Simulation summary

At the r2SCAN ΔSCF on r2SCAN+rVV10 geometries level, a surface Cu atom (bonded to 9 Cu, and to Al of the adsorbate; level with the adsorbate-free surface's top heavy atom; Cu-Cu 2.48 to 2.53 Å, Cu-adsorbate Al 2.52 Å; one of 2 alike) beside the adsorbed product of the step AlMe3 → AlMe2* + Me* on bare Cu(111) (coverage 1.14 per nm²) (remark: its lab check passed, but had no case like this; the product may have lower forms) shows a binding energy of the Cu 2p3/2 photoemission line (zero at the Fermi level, calibrated using one measured line) of 932.87 eV, a ΔEB(Cu 2p3/2) relative to the substrate line of 0.06 eV, an initial-state component of the Cu 2p3/2 binding energy shift with respect to the substrate line of 0.11 eV and a final-state component of the Cu 2p3/2 CLS (referenced to the substrate line) of -0.05 eV.